First-principles data

Q: What does PET-OMat-S (machine-learned potential) give for the (100) surface of SrAg2GeSi [I4mm] (6.6 Å film)?
A: The surface energy γ is 0.80 J m⁻².

Task: estimate the vdW-DF2 result for the (100) surface of RbCrCl3 [C2/c] (12.0 Å film) (remark: not the ground state; doubtful: it includes the strain energy of another functional's geometry).
Answer: surface energy γ 0.22 J m⁻²

Task: estimate the r²SCAN result for a (110) slab of cubic LiZrPtGa [F-43m] (11.1 Å thick).
Answer: surface energy γ 1.72 J m⁻²

Task: estimate the r²SCAN result for the (100) surface of WCrB2 [I41md] (6.0 Å film) (remark: doubtful: it includes the strain energy of another functional's geometry).
Answer: surface energy γ 3.91 J m⁻²

Task: estimate the SG4 result for a (110) slab of tetragonal Hf5Fe4Zn [P4/mmm] (8.8 Å thick) (remark: doubtful: it includes the strain energy of another functional's geometry).
Answer: surface energy γ 2.33 J m⁻²

Task: estimate the EAM (force field) result for a (110) slab of tetragonal Ag9Cu [P4/mmm] (4.1 Å thick).
Answer: surface energy γ 0.98 J m⁻²

Task: estimate the HSE06 result for the (101) surface of NbFe4Pt5 [P4/mmm] (10.8 Å film) (remark: doubtful: it includes the strain energy of another functional's geometry).
Answer: surface energy γ 2.03 J m⁻²

Q: What does PET-MAD-S 1.6 (machine-learned potential) give for a (10-10) slab of hexagonal silver(I) fluoride [P6_3/mmc] (5.3 Å thick)?
A: The surface energy γ is 0.39 J m⁻².

Task: estimate the SevenNet-0 (machine-learned potential) result for the (110) surface of CaYCu2Ga4 [Amm2] (8.9 Å film).
Answer: surface energy γ 1.07 J m⁻²

Q: What does rigid-ion Morse (force field) give for the (001) surface of GeO2 [C2/m] (15.1 Å film)?
A: The surface energy γ is 1.44 J m⁻².

Q: What does rVV10 give for a (110) slab of tetragonal MgNb2Ir3 [P4/mmm] (8.2 Å thick) (remark: doubtful: it includes the strain energy of another functional's geometry)?
A: The surface energy γ is 2.41 J m⁻².

Q: What does PBEsol give for a (110) slab of tetragonal LaY4Au5 [P4/mmm] (7.5 Å thick)?
A: The surface energy γ is 1.07 J m⁻².

Task: estimate the r2SCAN+D3(BJ) result for the (001) surface of IrBiO4 [P21/c] (3.7 Å film).
Answer: surface energy γ 0.85 J m⁻²

Task: estimate the EAM (force field) result for a (100) slab of monoclinic W5Mo [C2/m] (9.5 Å thick).
Answer: surface energy γ 3.08 J m⁻²

Q: What does optB88-vdW give for a (110) slab of cubic MgIr2In [Fm-3m] (4.5 Å thick) (remark: doubtful: it includes the strain energy of another functional's geometry)?
A: The surface energy γ is 1.75 J m⁻².

Task: estimate the r²SCAN result for the (100) surface of In3Al2PAs4 [Imm2] (8.3 Å film).
Answer: surface energy γ 0.68 J m⁻²

Q: What does r²SCAN give for a (101) slab of tetragonal Nb2VSi2 [P4/mbm] (12.4 Å thick)?
A: The surface energy γ is 2.60 J m⁻².

Task: estimate the SCAN+rVV10 result for a (111) slab of cubic CoPt3 [Pm-3m] (6.6 Å thick) (remark: doubtful: it includes the strain energy of another functional's geometry).
Answer: surface energy γ 1.80 J m⁻²

Task: estimate the r2SCAN+rVV10 result for a (010) slab of monoclinic BaSrCrO4 [P2_1/m] (14.4 Å thick) (remark: doubtful: it includes the strain energy of another functional's geometry).
Answer: surface energy γ 0.73 J m⁻²

Task: estimate the SevenNet-l3i5 (machine-learned potential) result for a (100) slab of orthorhombic Y3AsS2 [Immm] (7.9 Å thick).
Answer: surface energy γ 1.02 J m⁻²

Q: What does r2SCAN-L give for the (100) surface of CoNi4 [C2/m] (10.6 Å film) (remark: doubtful: it includes the strain energy of another functional's geometry)?
A: The surface energy γ is 2.33 J m⁻².

Q: What does GAM give for a (100) slab of orthorhombic BaZn2Al5 [Immm] (10.6 Å thick) (remark: doubtful: it includes the strain energy of another functional's geometry)?
A: The surface energy γ is 0.84 J m⁻².

Q: What does PET-OMat-S (machine-learned potential) give for a (110) slab of tetragonal NbRh2Al [P4/mmm] (6.1 Å thick)?
A: The surface energy γ is 2.19 J m⁻².

Q: What does rev-vdW-DF2 give for a (11-20) slab of trigonal HfZr2TiN4 [P3m1] (4.6 Å thick) (remark: doubtful: it includes the strain energy of another functional's geometry)?
A: The surface energy γ is 2.79 J m⁻².

Q: What does MACE-MPA-0 (machine-learned potential) give for a (0001) slab of hexagonal ErH3O3 [P6_3/m] (3.5 Å thick) (remark: not the ground state)?
A: The surface energy γ is 0.23 J m⁻².

Task: estimate the PET-OMAD-S (machine-learned potential) result for a (010) slab of orthorhombic BaRh2In5 [Immm] (7.8 Å thick).
Answer: surface energy γ 0.90 J m⁻²

Q: What does LDA give for the (001) surface of Mo2Rh2Pt5 [C2/m] (15.6 Å film) (remark: doubtful: it includes the strain energy of another functional's geometry)?
A: The surface energy γ is 3.54 J m⁻².

Task: estimate the BEEF-vdW result for a (110) slab of tetragonal Co5GeSi4 [P4/m] (4.5 Å thick) (remark: doubtful: it includes the strain energy of another functional's geometry).
Answer: surface energy γ 2.08 J m⁻²

Task: estimate the r2SCAN+rVV10 result for a (11-20) slab of 1T-palladium diselenide [P-3m1] (9.4 Å thick) (remark: doubtful: it includes the strain energy of another functional's geometry).
Answer: surface energy γ 0.87 J m⁻²

Q: What does PET-MAD-S 1.6 (machine-learned potential) give for a (110) slab of tetragonal Tl4InBr5 [I4/m] (14.6 Å thick)?
A: The surface energy γ is 0.12 J m⁻².

Q: What does PET-OMat-S (machine-learned potential) give for the (100) surface of Na2ZnPH [P21/m] (17.9 Å film)?
A: The surface energy γ is 0.22 J m⁻².

Q: What does r²SCAN give for the (100) surface of Al6PAs5 [C2] (17.9 Å film)?
A: The surface energy γ is 0.87 J m⁻².